Q: What does CCSD(T)//ωB97X-D3(BJ) give for the gas-phase dissociative electron attachment e⁻ + CoCl2(OMe2) → CoCl2⁻ + Me2O (remark: not checked against measurements)?
A: The thermodynamic energy threshold E_thr at 0 K is -1.49 eV.

Task: estimate the DD-PBE0 on HSE06 geometries result for Y at the Zr position (Y_Zr) in monoclinic ZrO2 (charge 0, spin 1/2, about C1 symmetry, nucleus: Y with 7 O at 2.17 to 2.37 Å, part of the defect, 2.37 Å from the atom with the most spin) (remark: a lower, rearranged state exists).
Answer: net unpaired spin inside the atomic Voronoi polyhedron -0.005 electrons

Q: What does optB86b-vdW on r2SCAN geometries give for Rh at the Ni position (Rh_Ni) in NiSi (Pnma, No. 62) (remark: not checked against measurements)?
A: The solution energy of Rh relative to bulk Rh and bulk Ni is -0.55 eV.

Q: What does r2SCAN ΔSCF on r2SCAN+rVV10 geometries give for a surface Ga atom (bonded to 4 O, and to O of the adsorbate; 1.1 Å below the adsorbate-free surface's top heavy atom) beside the adsorbed product of the step O-TiCl3* + H2O → O-TiCl2(OH)* + HCl (earlier: TiCl4 binds at O-H and loses Cl as HCl) on amorphous InGaZnO4 with 6.9 OH per nm² (coverage 0.86 per nm²) (remark: its lab check passed, but had no case like this; one small patch, and a learned potential made the glass; the surface is metastable, as it has a lower form; the product may have lower forms)?
A: The Ga 2p3/2 relative binding energy (substrate line set to zero) is 0.40 eV, the initial-state term of ΔEB(Ga 2p3/2) relative to the substrate line is -0.06 eV and the Ga 2p3/2 XPS shift due to final-state effects, measured from the substrate's own peak is 0.46 eV.

Q: What does transition-state theory with Eckart tunneling on r2SCAN-D4//ωB97X-D3(BJ) give for the gas-phase silylation Cu(hfac)(cod) + SiH4 → Cu(SiH3)(cod) + Hhfac (Hhfac: hexafluoroacetylacetone (enol), cod: 1,5-cyclooctadiene, hfac: hexafluoroacetylacetonate) (remark: not checked against measurements)?
A: The log₁₀[k∞(100 °C)/(cm³ molec⁻¹ s⁻¹)] is -28.7, the log₁₀[k∞(200 °C)/(cm³ molec⁻¹ s⁻¹)] is -25.3, the log₁₀[k∞(300 °C)/(cm³ molec⁻¹ s⁻¹)] is -23.2 and the log₁₀[k∞(400 °C)/(cm³ molec⁻¹ s⁻¹)] is -21.6.

Q: What does r²SCAN give for an O atom (bonded to 4 In; 2.28 Å from the defect) at an O vacancy (charge +2; the missing O was bonded to 4 In; nearest metals In at 2.1 Å, In at 2.2 Å, In at 2.4 Å, In at 2.6 Å and In at 3.5 Å) in amorphous indium-gallium oxide (3:1 In:Ga) (remark: not checked against measurements; a learned potential made the glass; the structure isn't a minimum in HSE06; without the cell's charged background, about 0.2 eV higher per unit of positive charge; with the core hole its sign may differ)?
A: The ΔEB(O 1s, initial state) with respect to the pristine-film O average is -0.04 eV and the initial-state O 1s core-level shift (CLS) from the same atom's binding energy in the pristine structure is 0.21 eV.

Q: What does rev-vdW-DF2 give for the band of the symmetric N-H stretch of weakly hydrogen-bonded NH2 bonded to two Hf (2 modes per cell) at the reacting site after the step N-H* + HfCl4 → N-HfCl3* + HCl on aminated monoclinic HfO2(001), with 3.8 bridging NH2 and 3.8 bridging OH per nm² (1.1 nm² cell) (remark: not checked against measurements; the product may have lower forms)?
A: The infrared band strength per cell for out-of-plane polarisation is 19 km/mol.

Q: What does r²SCAN give for a Ga atom (neighbours O at 1.90, 1.91 and 1.93 Å; H at 1.54 Å; nearest metal Ga at 2.86 Å; 1.54 Å from the defect) at interstitial H (charge -1; as H on metal; nearest metals Ga at 1.5 Å, Ga at 3.0 Å, Ga at 3.0 Å, Ga at 3.2 Å and Ga at 3.3 Å) in amorphous indium-gallium oxide (1:5 In:Ga) (remark: such values missed their lab check; a learned potential made the glass; usually not the lowest form at this charge)?
A: The C_Q (e²qQ/h) of ⁷¹Ga is 35.1 MHz and the asymmetry parameter of the nuclear quadrupole interaction is 0.84.

Q: What does HSE06 on r2SCAN geometries give for an O atom (bonded to 4 Zn; 1.71 Å from the defect) at interstitial H (charge -1; as a hydroxyl; nearest metals Zn at 2.4 Å, Zn at 2.4 Å, Zn at 2.4 Å, Zn at 2.6 Å and Zn at 2.7 Å) in amorphous indium-zinc oxide (1:5 In:Zn) (remark: such values missed their lab check; a learned potential made the glass; metals trap two of the electrons, and in HSE06 such forms are almost never as stable as charge +1; includes a lasting rearrangement of the glass)?
A: The oxygen-17 quadrupolar coupling C_Q is 4.12 MHz.

Q: What does PBEsol on HSE06 geometries give for the complex formed by F at the O position and Ga at the Hf position (F_O–Ga_Hf) in ordered Hf0.5Zr0.5O2 (Pc, No. 7) (polar orthorhombic phase, Hf and Zr in alternate (001) planes, charge +1, spin 1/2, on the O site with 2 Hf and 1 Zr at a mean 2.11 Å, about C1 symmetry, nucleus: O with 1 Ga at 1.95 Å and 2 Zr at 2.05 to 2.20 Å, 2.76 Å from the atom with the most spin) (remark: a lower, rearranged state exists)?
A: The isotropic hyperfine interaction with the oxygen-17 nucleus is -2.20 MHz, the ¹⁷O anisotropic hfi parameter (A∥ − a)/2 is -7.65 MHz, the quadrupolar coupling constant χ of oxygen-17 is -2.87 MHz and the net unpaired spin inside the atomic Voronoi polyhedron is 0.047 electrons.

Task: estimate the r²SCAN result for interstitial As at the perfect screw dislocation in Si (Fd-3m) (Burgers vector 1/2⟨110⟩, line along ⟨110⟩, core structure: glide set, reconstructed with a double period, one defect per 15.4 Å of line).
Answer: dNN(As) at the dislocation core, q = -1 2.33 angstrom, Löwdin atomic charge of As at the dislocation core (defect charge state -1) -0.25 e, core-centre distance of the minimum-energy site, charge -1 0.4 angstrom and excess Voronoi volume of its most stable site in the clean dislocation core, for charge state -1 4.7 %

Q: What does harmonic transition-state theory on RPBE//rev-vdW-DF2 give for the reaction Ru(dmpd)2* → Ru(CH3C(CH2)CC(CH2)CH3)(dmpd)* + H* on Ru(10-11) (dmpd: 2,4-dimethylpentadienyl) (remark: close to its periodic image, so may depend on the cell's size; the barrier may be far too high, as the path may not begin at the reactant's lowest pose)?
A: The 300 °C reverse rate constant per site at unit coverages, log10(k/s⁻¹) is -17.3.

Task: estimate the HSE06-D3(BJ)//r2SCAN+rVV10 result for the reaction O-SiH2(NEt2)* + H2 → O-SiH3* + HNEt2 (co-reactant's ligand exchange; following O-H* + SiH2(NEt2)2 → O-SiH2(NEt2)* + HNEt2; the grafted Si is bonded to one O of the surface) on hydroxylated α-cristobalite SiO2(101) (single silanols, 4.9 OH/nm²) (lateral cell size 1.63 nm²) (remark: not checked against measurements).
Answer: E(pre-reaction complex) − E(surface) − E(gas-phase reactant) -0.07 eV, ΔE from infinitely separated reactants to infinitely separated products 0.85 eV, energy change on going from infinitely separated reactants to surface-bound products, before any desorb 0.27 eV and energy change on desorption of the product molecule (adsorbed → gas) 0.57 eV

Q: What does r²SCAN give for the complex formed by Si at the Al position and Y at the Al position (Si_Al–Y_Al) in α-Al2O3 (R-3c, No. 167) (ground-state structure at each charge state q) (remark: not checked against measurements)?
A: The relaxation volume for q = -1, EF at the VBM is 23.8 Å^3, the relaxation volume ΔV_rel of the -1 charge state, Fermi energy at the conduction band edge is 15.9 Å^3, the formation energy shift per percent of tensile biaxial (001) strain, q = -1, at EF = EV is -723 meV/% and the dE_f/dε (uniaxial stress ∥ [100], tensile ε > 0, q = -1, EF = E_VBM) is -255 meV/%.

Task: estimate the r²SCAN result for GaAlAs2 (P-4m2) with Si on 3.12% of the Ga sites (3.4×10²⁰ cm⁻³) (ordered alloy, periodic array of neutral dopants, at the undoped r2SCAN lattice, no spin-orbit coupling) (remark: not checked against measurements).
Answer: Γ-valley energy relative to the conduction band minimum in the undoped host 0.074 eV, doping-induced shift of the Γ valley relative to the conduction band edge 0.002 eV, Ec(0.94 of Γ→M) − E_CBM in the undoped host 0.304 eV and doping-induced change in the energy of the conduction valley at 0.94 of the way along Γ→M relative to the CBM 0.021 eV

Q: What does PBEsol give for the band of the bend of CH bonded to two C and Mo (mixed with the C-C stretch of CH bonded to two C and Mo; the higher in wavenumber of 2 such; one mode per cell) at the reacting site before the step C5H5* + H* → CpH (earlier: CpH dissociates at a bond to H) on bare Mo(110) surface (A_cell = 1.1 nm²) (remark: not checked against measurements)?
A: The infrared band strength per cell for out-of-plane polarisation is 0.0 km/mol.